Crystal; Symmetry; System; Functional; ΔHf [eV atom⁻¹]; experiment
BeB2Se4; I-4; -; DFT-r2SCAN; -0.36; -
BaMgSi; P4/nmm; -; DFT-r2SCAN; -0.48; -
NaTlO; R-3m; -; DFT-HSE06; -0.85; -
CaPd2H2; Imm2, #44; -; DFT-r2SCAN; -0.50; -
Mg3Sb2; P-3m1, #164; -; r²SCAN+rVV10; -0.49; formation enthalpy = -300.1 kJ/mol, or -0.6221 eV/atom
MoO3·H2O; Cmc2_1, #36; spin-restricted; r²SCAN+rVV10; -1.62; MoO3(H2O)1 (hexagonal): formation enthalpy = -1072 kJ/mol (298 K)
NaScS2; R3m; -; r²SCAN+rVV10; -2.00; -
VMoPt; P4/mmm, #123; -; DFT-r2SCAN; -0.15; -